Calculated properties

| crystal | space group | system | method | remark | result |
|---|---|---|---|---|---|
| In2V2O3S3 | C2 | no spin | DFT-PBE | - | N(E) within ~0.4 eV of E<sub>F</sub> 0.609 states/eV per atom; energy relative to the ferromagnetically initialized configuration 250.5 meV per V atom |
| NbW<sub>3</sub>S<sub>2</sub>Se<sub>6</sub> | P3m1 | biaxial ε<sub>∥</sub> = +1.2%, (0001) plane | rev-vdW-DF2 | - | N(E) within ~0.4 eV of E<sub>F</sub> 0.236 states/eV per atom; energy relative to the unstrained structure 3.702 meV atom⁻¹; average in-plane normal stress (+ tensile, − compressive) 2.576 GPa |
| CoNiSi<sub>4</sub> | R-3m | -0.5% strain applied along the [1-100] axis | DFT-PBEsol | - | N(E) within ~0.4 eV of E<sub>F</sub> 0.200 states/eV per atom; energy relative to the unstrained structure 0.244 meV atom⁻¹; axial stress under uniaxial loading (tensile positive) -1.159 GPa |
| Sb<sub>10</sub>Te<sub>3</sub> | R-3m | biaxial ε<sub>∥</sub> = -3%, (0001) plane | DFT-PBEsol | - | N(E) within ~0.4 eV of E<sub>F</sub> 0.252 states/eV per atom; energy relative to the unstrained structure 13.07 meV atom⁻¹; average in-plane normal stress (+ tensile, − compressive) -1.986 GPa |
| TaPt<sub>4</sub>S<sub>10</sub> | C2/m | biaxial ε<sub>∥</sub> = -3%, (100) plane | PBE+D3(BJ) | doubtful | N(E) within ~0.4 eV of E<sub>F</sub> 0.259 states/eV per atom |
| TaReSi | Ima2 | - | LAK | - | N(E) within ~0.4 eV of E<sub>F</sub> 0.368 states/eV per atom |
| Ti<sub>2</sub>W<sub>2</sub>AlC<sub>3</sub> | P3m1 | -2% strain applied along the [0001] axis | DFT (r2SCAN) | - | N(E) within ~0.4 eV of E<sub>F</sub> 0.273 states/eV per atom; energy relative to the unstrained structure 5.072 meV atom⁻¹; axial stress under uniaxial loading (tensile positive) -6.633 GPa |
| CrGa<sub>4</sub> | C2/m | biaxial ε<sub>∥</sub> = +2%, (001) plane | DFT (LDA) | - | N(E) within ~0.4 eV of E<sub>F</sub> 0.563 states/eV per atom; maximum atom-resolved spin moment 2.453 μB |